First-principles data

Q: What does r²SCAN+rVV10//rev-vdW-DF2 give for the surface reaction NH_ads + O_ads → OH_ads + N_ads on Ir(100) (remark: the same calculation in rev-vdW-DF2 missed its lab check)?
A: The activation barrier with respect to the separately adsorbed reactants is 0.51 eV.